Simulation summary

[DFT-PBEsol] Ga segregant at the Σ3 (112)[1-10] STGB in bcc Mo, one solute per 0.73 nm² of boundary area (remark: the same calculation in r2SCAN missed its lab check): segregation energy from a substitutional site in bulk Mo (negative if bound) (most stable site) = -0.14 eV